Compound; Symmetry; Functional; Remark; Enthalpy of formation [eV/atom]
InCrGaF6; C2, no. 5; AM05; doubtful: it includes the strain energy of another functional's geometry; -2.2